compound; space group; case; functional; remark; result; measured
Ti₃Co₂IrAl₆; Cmmm, No. 65; -; rev-vdW-DF2; -; average volume per atom 14.1 Å^3/atom; -
ordered Ta₀.₇₅Nb₀.₂₅S₂; R-3m, No. 166; in the Ta₃NbSe₈ lattice; r2SCAN+D3(BJ); -; min. optical phonon freq. at Γ (imag. as negative) 75.04 cm-1; -
Sc₂In₂O; R-3m, No. 166; -; optPBE-vdW; -; average volume per atom 19.2 Å^3/atom; -
Ba2ReH7; Cm; -0.8% biaxial strain in the (001) plane; DFT (r2SCAN); -; "E_strained − E_unstrained 0.462 meV/atom; mean in-plane stress σ∥ (positive = tensile) -0.634 GPa"; -
ordered Rb₀.₅Li₀.₅CuBr₂; I222, No. 23; -; DFT-PBEsol; -; electron effective mass m* 0.54 m_e; -
wurtzite GaN; P63mc; +3% biaxial strain in the (10-10) plane; DFT-PBEsol; -; static dielectric constant ε0 11.3; unstrained GaN (wurtzite, P63mc): static permittivity 9
Cd₂Al; Cmmm, No. 65; in the Zn₂Al lattice; PET-OMAD-S (machine-learned potential); -; min. optical phonon freq. at Γ (imag. as negative) 114.5 cm-1; -
Ba₂SrNa; F-43m, No. 216; in the Ba₂SrCa lattice; rev-vdW-DF2; doubtful; mean Fermi velocity ⟨vF⟩ 2.483 10⁵ m/s; -
La₄Pd₃O₈; I4/mmm, No. 139; (001) plane strained biaxially by +0.8%; MACE-MPA-0 (machine-learned potential); -; average volume per atom 15.2 Å^3/atom; -
ordered Cs₀.₅Rb₀.₅GaS₂; C2, No. 5; -; vdW-DF2; -; electron effective mass m* 0.31 m_e; -
CdPb3SeTe3; R3m; -; SevenNet-l3i5 (machine-learned potential); without LO-TO splitting; top zone-centre optical mode 131 cm-1; -
ordered CsLaZn₀.₅Cd₀.₅Te₃; Amm2, No. 38; -; SevenNet-l3i5 (machine-learned potential); -; "polycrystalline transverse sound velocity 1.130 km s⁻¹; θD from the mean sound velocity 108.9 K"; -
Hf3ZrC4; P-6m2; -; DFT (r2SCAN); -; "phonon-limited in-plane resistivity ρab at 300 K 19.39 uOhm cm; c-axis ρe-ph at 300 K 12.90 uOhm cm; λep 0.279; electron MFP at 300 K 14.70 nm"; -
HfMoWO8; P3m1; -; r2SCAN+D3(BJ); -; ΔEf -2.61 eV/atom; -
HfO₂ (hafnium(IV) oxide); Pmn2₁, No. 31; shear strain of +3.38% between the [100] and [010] directions; DFT-PBEsol; -; calculated Eg 3.69 eV; unstrained HfO2 (phase not stated): band gap 5.65 eV (300 K)
Ba₂PdGe; Amm2, No. 38; -; PET-MAD-S 1.6 (machine-learned potential); -; average volume per atom 32.1 Å^3/atom; -